## Pb4CdS3Se2 (space group I4/mmm), -2.4% uniaxial strain along [001]
r2SCAN results
calculated band gap: 0.66 eV

## hexagonal Gd2O3 (space group P-3m1)
PBEsol results
unit cell dimension a: 3.705 Å
c-axis lattice parameter: 5.834 Å
calculated density: 8.677 g/cm³
average nearest-neighbor distance ⟨d_NN⟩: 2.299 Å
minimum distance from O to its nearest neighbors: 2.229 Å
longest O bond length in the first coordination shell: 2.581 Å
experiment: Gd2O3 (cubic, Ia-3): density 7.41 g/cm³